First-principles data

| Formula | System | Functional | Remark | Result |
|---|---|---|---|---|
| single Ru adatom on the W_0.75Sn_0.25 top layer of W(110) | - | r2SCAN+rVV10 | not checked against measurements; the added element's arrangement is assumed | hopping diffusion barrier in the easiest direction 1.511 eV; barrier for exchange with a surface atom 1.678 eV |
| Pt_i (intralayer) in free-standing monolayer 2H-MoS2 | - | HSE | the same atoms are lower as another defect; such sites, shapes and spins missed their lab check | net spin moment (charge 0) 2 μB; distance from the Pt atom to its nearest neighbour, S (charge 0) 2.28 Å; Bader charge of the Pt atom (charge 0) -0.11 e; net spin moment (charge -1) 1 μB; distance from the Pt atom to its nearest neighbour, S (charge -1) 2.26 Å; Bader charge of the Pt atom (charge -1) -0.01 e |
| interstitial B at the coincidence interface of Al3Sc(111) with N-terminated TiN(111) | one solute atom per 0.87 nm², matched at 1:4 surface cells, rotated by 0°, TiN strained by -3.4% and -3.4% | GGA-PBEsol | not checked against measurements; an idealized interface, with no sites tried inside the TiN | segregation energy from an interstitial site in bulk Al3Sc (negative if bound) (most stable site) 0.14 eV |
| aqueous conversion of [Sb(C2O4)(OH)(H2O)] (distorted seesaw, singlet, ligand bound by 2 carboxyl O) to [Sb(C2O4)(OH)] (trigonal pyramidal, singlet, ligand bound by 2 carboxyl O) | balanced by liquid water; ligand, in any protonation state: oxalate | ωB97M-V/SMD//B3LYP-D4 with no outer waters | not checked against measurements | standard Gibbs energy change at 25 °C 9.3 kJ/mol |